Calculated properties

| Formula | Space group | System | Functional | Result |
|---|---|---|---|---|
| copper monotelluride (CuTe) | - | atomically thin sheet, strained +1.5% along both in-plane axes | DFT-PBEsol | density of states within about 0.2 eV of the Fermi level 0.338 states/eV per atom |
| VNbS4 | P-6m2 | -1.2% biaxial strain in the (0001) plane | vdW-DF-cx | density of states within about 0.2 eV of the Fermi level 0.632 states/eV per atom; spin polarisation near the Fermi level -15.22 %; largest spin moment on one atom 0.952 μB |
| tetranickel nitride (Ni4N) | P-43m | under biaxial strain of +2% in the (001) plane, other dimensions fixed | DFT-PBE | density of states within about 0.2 eV of the Fermi level 0.959 states/eV per atom; energy relative to the unstrained cell 8.439 meV/atom; mean in-plane stress, positive in tension 6.324 GPa |
| HfIrSi4Ti2 | Pm | under biaxial strain of +3% in the (001) plane, other dimensions fixed | DFT-PBE | density of states within about 0.2 eV of the Fermi level 0.520 states/eV per atom |
| fcc titanium | - | - | PBE+SOC | density of states within about 0.2 eV of the Fermi level 1.724 states/eV per atom; mean Fermi velocity 3.363 10⁵ m/s |
| η-Hf3N2 | R-3m | biaxial ε∥ = +2%, (0001) plane | DFT-PBEsol | density of states within about 0.2 eV of the Fermi level 0.332 states/eV per atom; energy relative to the unstrained cell 14.37 meV/atom; mean in-plane stress, positive in tension 8.109 GPa |
| F3Na2 | R-3c | - | optB88-vdW | density of states within about 0.2 eV of the Fermi level 1.845 states/eV per atom |
| Ru2TiW | P4/mmm | under biaxial strain of +3% in the (001) plane, other dimensions fixed | PW91 | density of states within about 0.2 eV of the Fermi level 0.798 states/eV per atom; mean Fermi velocity 3.887 10⁵ m/s |
| ordered Ta0.5Nb0.5C | R-3m | uniaxial strain ∥ [11-20]: +3% | DFT-PBEsol | density of states within about 0.2 eV of the Fermi level 0.348 states/eV per atom; mean Fermi velocity 7.307 10⁵ m/s; energy relative to the unstrained cell 14.99 meV/atom; uniaxial stress, positive in tension 14.42 GPa |
| ordered Ta0.5Nb0.5N | C2/m | biaxial ε∥ = +3%, (001) plane | DFT (LDA) | density of states within about 0.2 eV of the Fermi level 0.197 states/eV per atom |
| NiPt3Si2V2 | Pm | - | DFT-PBE | density of states within about 0.2 eV of the Fermi level 0.778 states/eV per atom; spin polarisation near the Fermi level 5.45 %; largest spin moment on one atom 0.957 μB |
| Mn2Sb2Sc | P-3m1 | - | DFT-r2SCAN | density of states within about 0.2 eV of the Fermi level 0.605 states/eV per atom; largest spin moment on one atom 3.842 μB |